compound & system & method & remark & result \\
\hline
interstitial H in amorphous In-Ga-Zn oxide (In:Ga:Zn = 2:1:1) & mean over O sites bonded to 3 In & DFT-r2SCAN & a learned potential made the glass; not checked against measurements & energy relative to the average O site (charge +1) -0.26 eV \\
Ta at the Ru(0001)/TiN(001) coincidence interface & one solute atom per 1.01 nm², matched at 16:11 surface cells, rotated by 4.3°, TiN strained by 3.1% and -0.2% & DFT-r2SCAN & this method missed its lab check; an idealized interface, with no sites tried inside the TiN & Rice-Wang change in the work of separation per solute atom (negative if embrittling) (solute on the Ru fracture surface) 0.09 eV; change in the work of separation per area (solute on the Ru fracture surface) 0.01 J/m² \\
amorphous InGaZnO4 (cooled at 3 K/ps) & O atom (bonded to 1 Ga and 2 Zn; 3.06 Å from the defect) at an O vacancy (charge 0; the missing O was bonded to 3 In; nearest metals In at 1.9 Å, In at 2.0 Å, In at 2.1 Å, Zn at 2.9 Å and Ga at 3.4 Å) & DFT-r2SCAN & not checked against measurements; a learned potential made the glass; with the core hole its sign may differ & initial-state O 1s binding-energy shift (relative to its element's mean in the defect-free film) -0.18 eV; initial-state O 1s binding-energy shift (relative to the same atom without the defect) 0.11 eV \\
homogeneous gas-phase protolytic reaction between Ga(CH3)3 and CH3OH producing Ga(CH3O)(CH3)2 and CH4 & - & ωB97X-D3(BJ) & - & Ga-C distance (reacting bond in the first reactant) 1.97 Å; Ga-C Mayer bond order (reacting bond in the first reactant) 1.03; Hirshfeld charge on the Ga in the first reactant 0.52 e; H-O distance (reacting bond in the second reactant) 0.96 Å; H-O Mayer bond order (reacting bond in the second reactant) 0.98 \\